Simulation summary

| formula | symmetry | functional | remark | result |
|---|---|---|---|---|
| Sc4InS6 | Cmcm, No. 63 | r2SCAN+rVV10 | - | elongation of the equilibrium shape 1.03; flatness of the equilibrium shape 1.132; share of the equilibrium shape on its main form of face 29 %; mean surface energy of the equilibrium shape 0.65 J/m²; formation energy of a 5 nm particle -1.797 eV per atom; sphericity of the equilibrium shape 0.89 |
| Sc5AsSe4 | Immm, No. 71 | r2SCAN | - | elongation of the equilibrium shape 1.01; flatness of the equilibrium shape 1.001; share of the equilibrium shape on its main form of face 67 %; mean surface energy of the equilibrium shape 0.54 J/m²; formation energy of a 5 nm particle -1.687 eV per atom; sphericity of the equilibrium shape 0.81 |
| Ca2MgSi2O7 | P-421m | r2SCAN | - | elongation of the equilibrium shape 1; flatness of the equilibrium shape 1.42; share of the equilibrium shape on its main form of face 45 %; mean surface energy of the equilibrium shape 1.136 J/m²; formation energy of a 5 nm particle -3.105 eV per atom; sphericity of the equilibrium shape 0.94 |
| AlB2-type YB2 | P6/mmm | r2SCAN | - | elongation of the equilibrium shape 1.17; flatness of the equilibrium shape 1; mean surface energy of the equilibrium shape 1.84 J/m²; formation energy of a 5 nm particle -0.450 eV per atom; sphericity of the equilibrium shape 0.93 |
| Ga2BiSb | I-42d, No. 122 | r2SCAN+rVV10 | - | elongation of the equilibrium shape 1.01; flatness of the equilibrium shape 1; mean surface energy of the equilibrium shape 0.617 J/m²; formation energy of a 5 nm particle 0.047 eV per atom; sphericity of the equilibrium shape 0.96 |
| barium perrhenate (BaRe2O8) | P-3m1, No. 164 | r2SCAN | with most of the surface rearranged | elongation of the equilibrium shape 1; flatness of the equilibrium shape 2.01; share of the equilibrium shape on its main form of face 56 %; mean surface energy of the equilibrium shape 0.16 J/m²; formation energy of a 5 nm particle -2.140 eV per atom; share of the equilibrium shape on {0001} 43.8 % |
| CaYRh4 | F-43m, No. 216 | r2SCAN | - | elongation of the equilibrium shape 1; flatness of the equilibrium shape 1; mean surface energy of the equilibrium shape 1.77 J/m²; formation energy of a 5 nm particle -0.390 eV per atom; sphericity of the equilibrium shape 0.98 |
| pyrochlore Mn2Sc2O7 | - | r2SCAN | - | elongation of the equilibrium shape 1; flatness of the equilibrium shape 1 |
| Sc2NpO6 | P42/mnm, No. 136 | r2SCAN | - | elongation of the equilibrium shape 1.25; flatness of the equilibrium shape 1; share of the equilibrium shape on its main form of face 34 %; mean surface energy of the equilibrium shape 1.165 J/m²; formation energy of a 5 nm particle -3.384 eV per atom; sphericity of the equilibrium shape 0.94 |
| Sc10C3Bi4 | I4/mmm, No. 139 | r2SCAN | - | elongation of the equilibrium shape 1; flatness of the equilibrium shape 2.04; share of the equilibrium shape on its main form of face 51 %; mean surface energy of the equilibrium shape 0.757 J/m²; formation energy of a 5 nm particle -0.646 eV per atom; sphericity of the equilibrium shape 0.79 |
| CuPt-ordered InSb0.5As0.5 | - | r2SCAN+rVV10 | - | elongation of the equilibrium shape 1.05; flatness of the equilibrium shape 1; share of the equilibrium shape on its main form of face 46 %; mean surface energy of the equilibrium shape 0.585 J/m²; formation energy of a 5 nm particle -0.105 eV per atom; sphericity of the equilibrium shape 0.93 |
| Cu5S4 | I-42m, No. 121 | r2SCAN+rVV10 | - | elongation of the equilibrium shape 1; flatness of the equilibrium shape 1.037; share of the equilibrium shape on its main form of face 45 %; mean surface energy of the equilibrium shape 0.70 J/m²; formation energy of a 5 nm particle -0.181 eV per atom; sphericity of the equilibrium shape 0.95 |
| CrFe3 | Pm-3m, No. 221 | r2SCAN | - | elongation of the equilibrium shape 1; flatness of the equilibrium shape 1; mean surface energy of the equilibrium shape 2.385 J/m²; formation energy of a 5 nm particle 0.375 eV per atom; sphericity of the equilibrium shape 0.98 |
| MnPd4 | Cmmm, No. 65 | r2SCAN | - | elongation of the equilibrium shape 1; flatness of the equilibrium shape 1.06; mean surface energy of the equilibrium shape 1.588 J/m²; formation energy of a 5 nm particle -0.115 eV per atom; sphericity of the equilibrium shape 0.93 |
| CuAu-I-type MnPd | - | r2SCAN | - | elongation of the equilibrium shape 1.05; flatness of the equilibrium shape 1; mean surface energy of the equilibrium shape 1.659 J/m²; formation energy of a 5 nm particle -0.347 eV per atom; sphericity of the equilibrium shape 0.93 |
| A15 Nb3Os | Pm-3n | r2SCAN | - | elongation of the equilibrium shape 1; flatness of the equilibrium shape 1; mean surface energy of the equilibrium shape 2.875 J/m²; formation energy of a 5 nm particle 0.064 eV per atom; sphericity of the equilibrium shape 0.99 |
| CoTh5Se4 | I4/m, No. 87 | r2SCAN | - | elongation of the equilibrium shape 1.07; flatness of the equilibrium shape 1; share of the equilibrium shape on its main form of face 35 %; mean surface energy of the equilibrium shape 0.81 J/m²; formation energy of a 5 nm particle -1.276 eV per atom; sphericity of the equilibrium shape 0.89 |
| Zr3NbC4 | R-3m, No. 166 | r2SCAN | - | elongation of the equilibrium shape 1; flatness of the equilibrium shape 1; mean surface energy of the equilibrium shape 1.58 J/m²; formation energy of a 5 nm particle -0.737 eV per atom; sphericity of the equilibrium shape 0.81 |
| alpha-quartz-type beryllium fluoride | - | r2SCAN | - | elongation of the equilibrium shape 1; flatness of the equilibrium shape 1; share of the equilibrium shape on its main form of face 27 %; mean surface energy of the equilibrium shape 0.84 J/m²; formation energy of a 5 nm particle -3.432 eV per atom; sphericity of the equilibrium shape 0.96 |
| Ba2GdNbO6 | I4/m | r2SCAN | - | elongation of the equilibrium shape 1.1; flatness of the equilibrium shape 1; share of the equilibrium shape on its main form of face 23.6 %; mean surface energy of the equilibrium shape 1.10 J/m²; formation energy of a 5 nm particle -3.209 eV per atom; sphericity of the equilibrium shape 0.93 |
| Y2Ag3Cd3 | R3m | r2SCAN+rVV10 | - | elongation of the equilibrium shape 1.02; flatness of the equilibrium shape 1; mean surface energy of the equilibrium shape 1.27 J/m²; formation energy of a 5 nm particle -0.099 eV per atom; sphericity of the equilibrium shape 0.96 |
| Mn2Sn3O8 | C2/m, No. 12 | r2SCAN+U | - | elongation of the equilibrium shape 1.14; flatness of the equilibrium shape 1.96; share of the equilibrium shape on its main form of face 37 %; mean surface energy of the equilibrium shape 0.86 J/m²; formation energy of a 5 nm particle -1.823 eV per atom; sphericity of the equilibrium shape 0.85 |
| ordered Mg1.5Hg0.5Ag | P4/mmm, No. 123 | r2SCAN+rVV10 | - | elongation of the equilibrium shape 1; flatness of the equilibrium shape 1.02; mean surface energy of the equilibrium shape 1.002 J/m²; formation energy of a 5 nm particle -0.065 eV per atom; sphericity of the equilibrium shape 0.95 |
| Y2Co2In | Cmmm | r2SCAN | - | elongation of the equilibrium shape 1.03; flatness of the equilibrium shape 1.14; share of the equilibrium shape on its main form of face 28 %; mean surface energy of the equilibrium shape 1.301 J/m²; formation energy of a 5 nm particle -0.121 eV per atom; sphericity of the equilibrium shape 0.95 |
| Ru3Rh13 | Amm2, No. 38 | r2SCAN | - | elongation of the equilibrium shape 1; flatness of the equilibrium shape 1; mean surface energy of the equilibrium shape 2.51 J/m²; formation energy of a 5 nm particle 0.288 eV per atom; sphericity of the equilibrium shape 0.94 |
| LaMo6Se4S4 | P1 | r2SCAN+rVV10 | - | elongation of the equilibrium shape 1.1; flatness of the equilibrium shape 1.03; share of the equilibrium shape on its main form of face 14 %; mean surface energy of the equilibrium shape 0.84 J/m²; formation energy of a 5 nm particle -0.886 eV per atom; sphericity of the equilibrium shape 0.94 |
| CaNi4Sn2 | I4/mcm, No. 140 | r2SCAN+rVV10 | - | elongation of the equilibrium shape 1.19; flatness of the equilibrium shape 1; share of the equilibrium shape on its main form of face 33.8 %; mean surface energy of the equilibrium shape 1.53 J/m²; formation energy of a 5 nm particle -0.138 eV per atom; sphericity of the equilibrium shape 0.96 |
| Sr5O4 | I4/m, No. 87 | r2SCAN | - | elongation of the equilibrium shape 1; flatness of the equilibrium shape 1.067; share of the equilibrium shape on its main form of face 60 %; mean surface energy of the equilibrium shape 0.43 J/m²; formation energy of a 5 nm particle -2.480 eV per atom; sphericity of the equilibrium shape 0.82 |
| FeCo6Ga3 | P21/m | r2SCAN | - | elongation of the equilibrium shape 1; flatness of the equilibrium shape 1.027; mean surface energy of the equilibrium shape 1.99 J/m²; formation energy of a 5 nm particle 0.037 eV per atom; sphericity of the equilibrium shape 0.93 |
| La2FeC | Immm, No. 71 | r2SCAN+rVV10 | - | elongation of the equilibrium shape 1.11; flatness of the equilibrium shape 2.19; share of the equilibrium shape on its main form of face 44 %; mean surface energy of the equilibrium shape 0.91 J/m²; formation energy of a 5 nm particle 0.066 eV per atom; sphericity of the equilibrium shape 0.84 |
| Sc5S7 | C2/m, No. 12 | r2SCAN | - | elongation of the equilibrium shape 1.01; flatness of the equilibrium shape 1.233; share of the equilibrium shape on its main form of face 42 %; mean surface energy of the equilibrium shape 0.63 J/m²; formation energy of a 5 nm particle -2.054 eV per atom; sphericity of the equilibrium shape 0.88 |
| HfTaB2 | Amm2 | r2SCAN | - | elongation of the equilibrium shape 1.1; flatness of the equilibrium shape 1.05; share of the equilibrium shape on its main form of face 38.2 %; mean surface energy of the equilibrium shape 3.11 J/m²; formation energy of a 5 nm particle -0.537 eV per atom; sphericity of the equilibrium shape 0.94 |